First-principles data

With hybrid DFT (HSE06), we obtain for the (110) surface plane of Zr4CrZn3 (space group P4/mmm) (6.9 Å film) a calculated energy gap of 0.00 eV.

Calculations on LaY2InO (space group P4/mmm) with DFT (r2SCAN) yield a lattice parameter a of 4.825 Å and a length of lattice vector c of 5.023 Å.

Calculations on the (001) surface plane of K2NaNbSe4 (space group I-42m) (10.9 Å film) with HISS yield an E_vac − E_VBM of 6.10 eV.

With HSE03+SOC, we obtain for the (001) surface plane of CsLiPbSe2 (space group C2/m) (9.8 Å film) a calculated minimum direct band gap of 1.877 eV.

Calculations on Cs2BrClF2 (space group I4mm) with RS-DDH yield a calculated widest DOS gap near the Fermi level E_F of 6.130 eV and a calculated highest occupied to lowest unoccupied eigenvalue gap of 6.130 eV.

Calculations on CaAg2Zn2 (space group I4/mmm) with DFT (LDA) yield an average DOS within approximately ±0.2 eV of the Fermi level of 0.438 states/eV per atom.

With hybrid DFT (HSE06), we obtain for LaPtSn (space group P31m) an average DOS within approximately ±0.4 eV of the Fermi level of 0.251 states/eV per atom.

With DFT (r2SCAN), we obtain for a neutral potassium monovacancy (V_K) (6-fold site) in K4CdCl6 (space group R-3c) (44-atom cell) a calculated widest DOS gap near the Fermi level E_F of 4.777 eV and a calculated highest occupied to lowest unoccupied eigenvalue gap of 0.000 eV.

Calculations on the (001) surface plane of Y4Ga2N (space group I4/mmm) (22.3 Å film) with hybrid DFT (HSE06) yield an average DOS within approximately ±0.2 eV of the Fermi level of 0.406 states/eV per atom.

Calculations on a neutral gallium monovacancy (V_Ga) (next to 6 Cu) in Hf2NiCu3Ga2 (space group P3m1) (32-atom cell, from the pure elements) with r²SCAN+rVV10 yield a defect formation energy of 2.70 eV.

Calculations on a neutral rhodium monovacancy (V_Rh) (4-fold site) in YRh6Si4 (space group P-6m2) (33-atom cell) with DFT (r2SCAN) yield an average DOS within approximately ±0.4 eV of the Fermi level of 0.350 states/eV per atom.

Calculations on a (11-20) slab of FrLuS2 (about 8 Å thick (on the ordered crystal's own axes), with Cs for the outermost Fr) with hybrid DFT (HSE06) yield a calculated minimum direct band gap of 3.312 eV.

Calculations on Zr2TiPd2Ni2As4 (space group Pm) with DFT (r2SCAN) yield an enthalpy of formation of -0.87 eV atom⁻¹.

With DFT-PBEsol, we obtain for Al substituting for Nb in A15 Nb3Ge (space group Pm-3n) (1 in 24) a substitution energy E_sub of -0.15 eV.

With DFT-PBEsol, we obtain for Zr4InGeN2 (space group P-6m2) an average DOS within approximately ±0.2 eV of the Fermi level of 0.424 states/eV per atom, a shear modulus (VRH average) of 81.67 GPa, an isotropic Young's modulus in the Voigt–Reuss–Hill (VRH) scheme of 208.4 GPa, an elastic stiffness constant C11 of 245.8 GPa, an elastic stiffness constant C12 of 87.34 GPa and an elastic stiffness constant C13 of 122.1 GPa.

With r²SCAN-L, we obtain for a freestanding sheet of BiInTe3 (space group P2_1/m) (2 layers) an E_vac − E_VBM of 5.15 eV.

With DFT (r2SCAN), we obtain for a gallium substitutional on vanadium (Ga_V) in zircon-type LuVO4 (space group I4_1/amd) (1 in 6) a total spin moment m_s of the cell of 2 μ_B and a highest spin magnetic moment among all atomic sites of 0.372 μ_B.

With DFT-PBEsol, we obtain for the (10-10) surface of Y6MnSn2 (space group P-62m) (20.9 Å film) a work function φ of 3.20 eV.

Calculations on La4GaSb (space group C2/c) with DFT (r2SCAN) yield a lattice parameter a of 9.039 Å, a lattice constant b of 14.42 Å, a length of lattice vector c of 6.314 Å, a mass per unit volume of 6.553 g cm⁻³, a mean nearest-neighbor separation of 3.208 Å and a conventional unit cell angle β of 113.0 deg.

With r²SCAN+SOC, we obtain for Hf2Zr4TiN7 (space group Cm) an average DOS within approximately ±0.4 eV of the Fermi level of 0.334 states/eV per atom.

With hybrid DFT (HSE06), we obtain for a rhenium substitutional on scandium (Re_Sc) in rock-salt ScS (1 in 16) an average DOS within approximately ±0.4 eV of the Fermi level of 0.373 states/eV per atom.

With DFT (LDA), we obtain for a neutral silver antisite on the sulfur site (Ag_S) in AgS2 (space group Pa-3) (24-atom cell, S-rich) a defect formation energy of 2.12 eV.

With HSE12, we obtain for the (11-20) surface plane of SrMnTeO6 (space group P312) (5.1 Å film) an E_vac − E_VBM of 8.16 eV.

Calculations on the (100) surface plane of KHBr2 (space group I4/mcm) (3.6 Å film) with SCAN (remark: doubtful: it includes the strain energy of another functional's geometry) yield a surface energy per unit area of 0.16 J/m².